DFT results

We ran MACE-MPA-0 (machine-learned potential) on TaNiSi (F-43m, #216) (10 GPa) and found that its volume per atom is 14.3 Å³/atom.

We ran PBEsol+SOC on Mn2Ni3Cu (P4/mmm) (on the lattice of Mn2Pd3Cu) and found that its net magnetic moment μ is 0.00 Bohr magnetons per atom.

We ran r²SCAN on In3Ga2AlN6 (Pmm2) and found that its enthalpy of formation is -0.47 eV/atom.

We ran LDA on Hf3TiC2N2 (Cmmm, #65) and found that its volume per atom is 11.1 Å³/atom.

When SnGeC6 (P3m1) is calculated with HSE (remark: without LO-TO splitting), the highest Γ-point phonon frequency is 1187 cm⁻¹.

When MoRu3Ge2 (P4/mmm) is calculated with SG4 (remark: without LO-TO splitting), the highest Γ-point phonon frequency is 267 cm⁻¹.

We ran TASK on MgHgTe2 (Pmn21) (at 4 GPa) and found that its theoretical Eg^dir is 1.752 eV.

When Ba2SrCaTe4 (Cmmm, #65) is calculated with PBEsol+D3(BJ)-ATM, the ε(0) is 13.7.